Ga₃ZnCa (space group I4̄m2)
functional: LDA
remark: without LO-TO splitting
maximum zone-center phonon frequency (no LO-TO splitting): 259 cm⁻¹

Ba₄GeP (space group P4/mmm), [110], [001] shear strain component = +3.6%
functional: HISS
remark: without LO-TO splitting
maximum zone-center phonon frequency (no LO-TO splitting): 192 cm⁻¹

Cs3TeO4Cl (space group P-43m)
functional: PBEsol
remark: without LO-TO splitting
maximum zone-center phonon frequency (no LO-TO splitting): 750 cm⁻¹

AuNi₂W (space group P4/mmm)
functional: MACE-MPA-0 (machine-learned potential)
remark: without LO-TO splitting
maximum zone-center phonon frequency (no LO-TO splitting): 210 cm⁻¹

Pd₃W (space group I4/mmm), under 5 GPa pressure
functional: r2SCAN
remark: without LO-TO splitting
maximum zone-center phonon frequency (no LO-TO splitting): 236 cm⁻¹

Cu₃PtTa₂ (space group R3̄m), with the lattice vectors of Ta₂PtAl₃
functional: HSE06
remark: without LO-TO splitting
maximum zone-center phonon frequency (no LO-TO splitting): 305 cm⁻¹

TlCaO₆Cl (space group P312)
functional: LDA
remark: without LO-TO splitting
maximum zone-center phonon frequency (no LO-TO splitting): 660 cm⁻¹

CsGeSb (space group P3m1)
functional: PBEsol
remark: without LO-TO splitting
maximum zone-center phonon frequency (no LO-TO splitting): 202 cm⁻¹

Ge₃S₅Se (space group Cm), biaxial ε∥ = +2%, (001) plane
functional: rVV10
remark: without LO-TO splitting
maximum zone-center phonon frequency (no LO-TO splitting): 348 cm⁻¹

LaRa₂SbO₆ (space group R3̄), uniaxial strain ε = -0.75% along [112̄0]
functional: r2SCAN
remark: without LO-TO splitting
maximum zone-center phonon frequency (no LO-TO splitting): 724 cm⁻¹

MgHg2ZnS4 (space group P3m1)
functional: PBEsol
remark: without LO-TO splitting
maximum zone-center phonon frequency (no LO-TO splitting): 359 cm⁻¹

L11 CuPt (space group R3̄m), biaxial ε∥ = +1.5%, (112̄0) plane
functional: HSE06
remark: without LO-TO splitting
maximum zone-center phonon frequency (no LO-TO splitting): 207 cm⁻¹